{"formula": "yuanjiangite (SnAu)", "case": "W-for-Au substitution, sublattice concentration 1/16", "xc": "r2SCAN+D3(BJ)-ATM", "N(E) within ~0.4 eV of E_F [states/eV per atom]": 0.418}
{"formula": "cubic Laves phase Ni2Ce", "case": "Pt-for-Ni substitution, sublattice concentration 1/16", "xc": "DFT (LDA)", "N(E) within ~0.4 eV of E_F [states/eV per atom]": 2.359}
{"formula": "BiNiAu", "sg": "No. 216", "xc": "BLYP", "N(E) within ~0.4 eV of E_F [states/eV per atom]": 0.514}
{"formula": "hexagonal FeGe", "sg": "P6/mmm", "case": "Rh substituting for Ge (site 2 of 2), 1 in 18", "xc": "DFT-HSE06", "N(E) within ~0.4 eV of E_F [states/eV per atom]": 0.367, "spin polarization P close to the Fermi level [%]": -3.80, "net spin magnetization integrated over the cell [Bohr magnetons]": 43.86, "highest spin moment of any atom [Bohr magnetons]": 2.715}
{"formula": "V2Zr", "sg": "No. 194", "case": "Mo-for-vanadium substitution (site 2 of 2), sublattice concentration 1/24", "xc": "DFT-HSE06", "N(E) within ~0.4 eV of E_F [states/eV per atom]": 0.739}
{"formula": "CaNi3CuB", "sg": "P6/mmm", "case": "Au substituting for Cu, 1 in 6", "xc": "DFT-PBEsol", "N(E) within ~0.4 eV of E_F [states/eV per atom]": 0.377}
{"formula": "Ru12MoW3", "sg": "No. 25", "case": "neutral W-on-Ru antisite (site 2 of 8), 32-site supercell", "xc": "DFT-PBEsol", "N(E) within ~0.4 eV of E_F [states/eV per atom]": 0.941}
{"formula": "Cu4In5Sn3", "sg": "I-42m", "xc": "DFT-r2SCAN", "N(E) within ~0.4 eV of E_F [states/eV per atom]": 0.324}